We ran optB88-vdW//rev-vdW-DF2 on Ru(PF3)2 adsorbed on Al/Ru-terminated RuAl(110) (remark: the same calculation in rev-vdW-DF2 missed its lab check; a pose with a barely broken bond is lower; some starts fell apart, so it may be short-lived) and found that its formation energy (against Ru(s), HF(g), PH3(g) and H2(g)) is -4.94 eV. We ran RPBE//rev-vdW-DF2 on H adatom on Ir(211) precovered with 9.1 O atoms per nm² (supercell area of 1.09 nm²) (remark: the same calculation in rev-vdW-DF2 missed its lab check on clean surfaces; the layer rearranges into a lower form than its reference; the search may have missed a lower arrangement of the layer) and found that its formation energy (against H2(g)) is -0.23 eV and its change in adsorption energy from the clean surface (positive if weaker) is 0.41 eV. When Mo(CH3C(O)CC(CH3)O)(acac) adsorbed on Mo(110) precovered with 11.4 O per nm² (1.75 nm² cell, acac: acetylacetonate) is calculated with rev-vdW-DF2 (remark: this method missed its lab check on clean surfaces; the layer rearranges into a higher form than its reference, and a lower one may exist; an adsorbed state may be short-lived; the layer has a lower arrangement that the search missed), the formation energy (against Mo(s), CH4(g), H2O(g) and H2(g)) is 9.56 eV and the change in adsorption energy from the clean surface (positive if weaker) is 4.06 eV. When NH2 adsorbed on Rh(211) with an Cl precoverage of 5.6 nm⁻² (supercell area of 1.07 nm²) is calculated with RPBE//rev-vdW-DF2 (remark: the same calculation in rev-vdW-DF2 missed its lab check on clean surfaces), the formation energy (against NH3(g) and H2(g)) is 0.26 eV and the change in adsorption energy from the clean surface (positive if weaker) is 0.78 eV. We ran HSE06 hybrid DFT on N on O's site near the interface of amorphous Al2O3 on amorphous InGa3Zn2O8 (0.7 Å into the amorphous Al2O3 from interface 1, at a site bonded to 3 Al, Fermi level at the VBM of amorphous InGa3Zn2O8, against N2 molecules and O2 molecules) (remark: one site in one model; a lower electronic state wasn't relaxed; includes a wider rearrangement of the stack; its depth differs with its charge; not checked against measurements) and found that its formation energy (charge +3) is 1.45 eV. When SiH2I adsorbed on the CH2CHCH2-precovered (3.4 nm⁻²), Co/Si-terminated CoSi(100) surface (supercell area of 1.17 nm²) is calculated with rev-vdW-DF2 (remark: this method missed its lab check on clean surfaces; the layer rearranges into a higher form than its reference, and a lower one may exist), the formation energy (against SiH4(g), HI(g) and H2(g)) is -2.16 eV and the change in adsorption energy from the clean surface (positive if weaker) is 0.57 eV. We ran HSE06 (relaxed in HSE06) on Cl_i defect in amorphous Ga-Zn oxide, cation ratio Ga:Zn = 1:5 (site where it sits as a chloride ion in charge state -1, Cl bonded to two Zn atoms at 2.35 and 2.47 Å, E_F at the CBM, relative to ½Cl2) (remark: a learned potential made the glass; not checked against measurements; one site in one model; includes a lasting rearrangement of the glass) and found that its formation energy (charge -1) is -0.87 eV. When near-interface In_Si in an a-SiO2/a-InGaZnO4 stack (2.1 Å into the amorphous SiO2 from interface 1, at a site bonded to 4 O, Fermi level at the VBM of amorphous InGaZnO4, against tetragonal In and Si) is calculated with HSE06 hybrid DFT (remark: one site in one model; a hybrid's energy for a metal is a doubtful reference; not checked against measurements), the formation energy (charge 0) is 7.44 eV. When SiH3SiH2SiH2 on silicon-terminated tetragonal WSi2(112) with a pre-existing N(CH3)2 coverage of 4.0 per nm² (supercell area of 1.24 nm²) is calculated with r2SCAN+rVV10//rev-vdW-DF2 (remark: the same calculation in rev-vdW-DF2 missed its lab check on clean surfaces), the formation energy (against SiH4(g) and H2(g)) is -0.47 eV and the change in adsorption energy from the clean surface (positive if weaker) is 0.63 eV. We ran HSE06 hybrid DFT on an O vacancy in amorphous In-Sc oxide (In:Sc = 5:1) (mean over sites, Fermi level at the conduction band minimum, against ½O2) (remark: a learned potential made the glass; not checked against measurements) and found that its formation energy (charge +2) is 2.69 eV. We ran r2SCAN meta-GGA on a Si vacancy near the interface of SiO2 on the polar faces of 4H-SiC (model 3) (0.6 Å into the 4H-SiC from interface 1, the Si face, (0001), of 4H-SiC against SiO2, at a site bonded to 3 C + 1 O, Fermi level at the VBM of 4H-SiC, against Si) (remark: one site in one model; the defect moves or rebonds away from this site; includes a wider rearrangement of the stack; its rebonding leaves an atom further out short of a bond; a broken-symmetry spin state; not checked against measurements) and found that its formation energy (charge +1) is 5.52 eV. When Ta((CH3)3CN) adsorbed on Al-terminated Al3Ta(110) precovered with 17.2 Al per nm² (supercell area of 1.4 nm²) is calculated with r2SCAN+rVV10//rev-vdW-DF2 (remark: the same calculation in rev-vdW-DF2 missed its lab check on clean surfaces; the surface itself rearranges; the layer rearranges into a higher form than its reference, and a lower one may exist; an adsorbed state may be short-lived), the formation energy (against Ta(s), CH4(g), NH3(g) and H2(g)) is 3.99 eV and the change in adsorption energy from the clean surface (positive if weaker) is 0.50 eV. When near-interface Al_Si in the Si4O5N2/Si(001) system (1.5 Å into the amorphous Si4O5N2 from interface 2, at a site bonded to 1 N + 3 O, Fermi level at the VBM of Si, against fcc Al and Si) is calculated with HSE06 hybrid DFT (remark: one site in one model; a hybrid's energy for a metal is a doubtful reference; not checked against measurements), the formation energy (charge -1) is 0.75 eV. When Hf(CpH)Cp adsorbed on Hf/N-terminated HfN(100) is calculated with optB88-vdW//rev-vdW-DF2 (remark: the same calculation in rev-vdW-DF2 missed its lab check), the formation energy (against Hf(s), CH4(g) and H2(g)) is 8.97 eV. We ran HSE06 hybrid DFT on interstitial H near the interface of amorphous Al2O3 on amorphous Si3N4 (1.1 Å into the amorphous Si3N4 from interface 2, bonded to 1 O at charge +1, bonded to 1 Al + 1 Si at charge -1, Fermi level at the VBM of amorphous Si3N4, against H2 molecules) (remark: one site in one model; its depth differs with its charge; not checked against measurements) and found that its formation energy (charge +1) is -0.90 eV. When Al(Me-amd)I adsorbed on Al-terminated Ni2Al3(10-11) (Me-amd: N,N'-dimethylacetamidinate) is calculated with r2SCAN+rVV10//rev-vdW-DF2 (remark: the same calculation in rev-vdW-DF2 missed its lab check), the formation energy (against Al(s), CH4(g), NH3(g), HI(g) and H2(g)) is 0.38 eV.